[r²SCAN] monoclinic MgMn4Sc3Ti4O16 (space group P2/m): atomic volume = 11.5 Å³ per atom